Calculated properties

crystal & space group & functional & E$_{form}$(RPA) normalised by the number of S atoms [eV] \\
\hline
α-ZnAl$_{2}$S$_{4}$ & - & derived from the RPA on formation and cohesion (on PBEsol's orbitals) & -2.20 \\
CuBS$_{2}$ & I$\bar{4}$2d & derived from the RPA on formation and cohesion (on PBEsol's orbitals) & -0.97 \\
PdPtS$_{2}$ & Pmna & derived from the RPA on formation and cohesion (on PBEsol's orbitals) & -0.82 \\
CuInGeS$_{4}$ & I$\bar{4}$ & derived from the RPA on formation and cohesion (on PBEsol's orbitals) & -0.93 \\
CuS$_{2}$ & C2/m & derived from the RPA on formation and cohesion (on PBEsol's orbitals) & -0.20 \\
wurtz-stannite Cu$_{2}$ZnSiS$_{4}$ & - & derived from the RPA on formation and cohesion (on PBEsol's orbitals) & -1.37 \\